DFT results

1. Si0.5Ge0.5(100)-(2×1), with one H on each dimer atom, O atom (in C5H3F6O2; bonded to H and C; donating an H bond to O) of reacted hexafluoroacetylacetone (enol) (turned into C5H3F6O2 (with H from the slab, on Si)), coverage 0.82 per nm²: PBEsol ΔSCF on r²SCAN+rVV10 geometries (remark: not checked against measurements; one random arrangement of the alloy; other products may be lower) core-level O 1s binding-energy shift (relative to O bonded to H and C in gaseous Hhfac) -2.32 eV
2. gas-phase reaction B(OEt)3 + H2S → B(OEt)2(SH) + EtOH: r²SCAN-D4//PBE0-D3(BJ) (remark: not checked against measurements; the barrier from the reactants' complex may be much higher) Δ‡H (one step, 298 K, from separated reactants) 98.9 kJ mol⁻¹
3. water molecule taken up intact or as two OH groups by an amorphous oxide of indium, gallium and zinc in the atomic ratio 4:1:1, charge 0, as two hydroxyls, with O bonded to Ga at 1.86 Å, In at 2.19 Å, and O bonded to Zn at 2.10 Å, In at 2.25 Å, In at 2.27 Å: DFT-r2SCAN (remark: a learned potential made the glass) wavenumber of the highest harmonic normal mode of the defect in a frozen host 3390 cm^-1, mean q$_{Bader}$ of that O -1.29 e
4. gallium nitride, interstitial O atom, neutral defect, directionally averaged: HSE06 (partly with r²SCAN force constants) + T-matrix and Boltzmann transport (remark: the same calculation in r2SCAN missed its lab check) phonon thermal conductivity at room temperature and a defect density of 1 × 10¹⁷ cm⁻³ 238 W/(m·K), phonon thermal conductivity at room temperature and a defect density of 1 × 10¹⁸ cm⁻³ 229 W/(m·K), κ$_{ph}$ (T = 300 K, n$_{def}$ = 1 × 10¹⁹ cm⁻³) 186 W/(m·K), κ$_{latt}$(300 K) at a defect concentration of 1×10²⁰ cm⁻³ 93.5 W/(m·K), lattice part of the thermal conductivity at room temperature with 1 × 10²¹ defects per cm³ 28.9 W/(m·K)
5. the gas-phase dissociative electron attachment e⁻ + SiMe2F(NHSiMe3) → SiMe2F + NHSiMe3⁻: ωB97M-V//ωB97X-D3(BJ) (remark: not checked against measurements) thermochemical reaction threshold ΔE(0 K) 3.43 eV
6. amorphous gallium zinc oxide with an atomic Ga:Zn ratio of 1:2, O atom (bonded to 1 Ga and 2 Zn; 3.64 Å from the defect) at interstitial H (charge +1; as a hydroxyl; nearest metals Ga at 2.4 Å, Zn at 2.5 Å, Zn at 2.6 Å, Ga at 2.8 Å and Zn at 3.1 Å): DFT-r2SCAN (remark: such values missed their lab check; a learned potential made the glass) ¹⁷O NMR quadrupolar coupling parameter C_Q 4.52 MHz, asymmetry parameter of the nuclear quadrupole interaction 0.14
7. N in place of O at the 180° domain wall on (010) in polar orthorhombic (Pca21) Hf0.5Zr0.5O2, with the tetragonal pattern kept and the polar layers in register, cations ordered in planes that alternate along c, at -2% biaxial strain across the polar axis, charge -1, defect at (0.25, 0.75, 0.25) of the non-polar parent's cell, 3-fold O site, one defect per 53 Å² of wall: r²SCAN on r²SCAN+rVV10 geometries (remark: not checked against measurements; the periodic cell distorts the wall's potential step; uncorrected for its images' field, which can attract the wall) absolute energy difference between the two domains 0.055 eV
8. gaseous NiO2⁺, doublet, cation of: nickel dioxide: ωB97X-D3(BJ) ZPE correction 0.074 eV
9. ($\bar{1}$11) crystal plane of beta-phase ZrF$_4$, as a surface, ligand transfer F* + HCl → Cl* + HF, which hands Cl to a top Zr atom (originally bonded to 6 F), periodic surface cell, 1.80 nm² in area: transition-state theory on ωB97M-V//r²SCAN+rVV10 (remark: r2SCAN+rVV10 missed its lab check on barriers; the products lie above the transition state) log10 of the gas-surface reaction rate per open site in s⁻¹ at 1 Torr and 150 °C, gas phase as the initial state -1.3, log10 of the gas-surface reaction rate per open site in s⁻¹ at 1 Torr and 250 °C, gas phase as the initial state -0.6, log10 of the gas-surface reaction rate per open site in s⁻¹ at 1 Torr and 350 °C, gas phase as the initial state -0.1, log10(k/s⁻¹) from the adsorbed state at 150 °C 3.9, log10(k/s⁻¹) from the adsorbed state at 250 °C 5.4, log10(k/s⁻¹) from the adsorbed state at 350 °C 6.4
10. reaction of adsorbed Ta(CH$_3$CH(CH$_2$)CH$_3$)(CH$_3$)$_3$Cl with adsorbed H to give adsorbed Ta(CH$_3$)$_3$Cl and CH$_3$CH(CH$_3$)CH$_3$ on Al-terminated Al$_3$Ta(110): optB88-vdW//rev-vdW-DF2 (remark: the same calculation in rev-vdW-DF2 missed its lab check; a lower minimum lies just before the saddle) reaction barrier referenced to the separately adsorbed reactants 0.63 eV
11. V_O near the orthorhombic Hf$_{0.5}$Zr$_{0.5}$O$_2$(100)/amorphous SiO$_2$ interface, 0.6 Å from interface 1 in a-SiO$_2$, coordinated by 1 Hf and 1 Si: DFT-r2SCAN (remark: one site in one model; one charge is only metastable; includes a wider rearrangement of the stack; not converged with the cell's size; the same calculation in HSE06 missed its lab check) E$_t$ − E$_V$ (+2/+1, o-Hf$_{0.5}$Zr$_{0.5}$O$_2$) 4.62 eV
12. bond breaking in a free IrBr molecule to give neutral Ir and Br atoms: PBE0-D3(BJ)//ωB97X-D3(BJ) (remark: not checked against measurements; includes a large, rough spin-orbit shift) 0 K bond dissociation energy 3.03 eV